## (100) silicon with a 2×1 dimer reconstruction and every dimer atom singly H-terminated, etch step (*Si)2(*SiH)CF + HF(g) → (*Si)(*SiH)CHF + *SiF (HF breaking the C-Si back bond; C in place of the reacting Si atom), simulation box with 1.18 nm² in-plane area
r²SCAN+rVV10 results
change in the cell's outward dipole (at the transition state, from the surface before the step): -0.08 e Å
Hirshfeld charge of the reacting Si atom (at the transition state): 0.14 e
Hirshfeld charge of the reacting C atom (at the transition state): -0.11 e
Hirshfeld charge of the reacting F atom (at the transition state): -0.17 e
Hirshfeld charge of the reacting H atom (at the transition state): 0.05 e
change in the cell's outward dipole (with the products adsorbed, from the surface before the step): -0.01 e Å